First-principles data

r2SCAN meta-GGA run on Ba₆PtAu₂In (R3) finished: mean Bader basin volume (Ba) = 38.7 Å³, mean Bader basin volume (Pt) = 49.4 Å³, mean Bader basin volume (Au) = 48.6 Å³, mean Bader basin volume (In) = 72.2 Å³